DFT results

PBEsol predicts that GeHf$_2$N$_4$ (space group P2$_1$/m, #11) has a frequency of the lowest Γ-point optical mode (negative values denote imaginary frequencies) of 56.34 1/cm, a mean electronic dielectric constant ε$_∞$ of 6.541 and an orientationally averaged refractive index in the long-wavelength limit of 2.558.
PBEsol predicts that PtTaRu2 (space group Fm-3m) (on the lattice of TiTaRu2) has a near-Fermi-level density of states (DOS, window half-width ≈ 0.2 eV) of 1.289 states/eV per atom and an average electron speed at the Fermi level of 3.061 10⁵ m/s.
rSCAN gives PbBi (space group P4/mmm, #123) a near-Fermi-level density of states (DOS, window half-width ≈ 0.2 eV) of 0.494 states/eV per atom and an average electron speed at the Fermi level of 11.67 10⁵ m/s.
PBE+D3(BJ) gives GaBNAs (space group P$\bar{6}$m2, #187) (remark: doubtful) a Hill shear modulus of 43.27 GPa, a Young's modulus (Voigt–Reuss–Hill average) of 108.4 GPa, a C$_{11}$ of 385.7 GPa, a C$_{12}$ of 136.2 GPa, a C$_{13}$ of 1.73 GPa and a C$_{33}$ of 28.87 GPa.
PBE gives RuNi$_3$GeSi$_3$ (space group Pm, #6) an average of the 10 shortest interatomic distances from the Ru site of 2.602 Å.
PBE+U predicts that LiFeOF$_2$ (space group C2/c, #15) has a total magnetic moment per atom of 0.0 μ_B/atom.
Stillinger-Weber (force field) predicts that Cd$_6$SSe$_2$Te$_3$ (space group Cm, #8) (remark: without LO-TO splitting) has a maximum zone-center phonon frequency (no LO-TO splitting) of 341 1/cm.
mBJ predicts that Ta3NbN4O4 (space group Cm) (+2% biaxial strain in the (001) plane) (remark: doubtful) has a hole eff. mass (directional harmonic avg.) of 1.517 m0.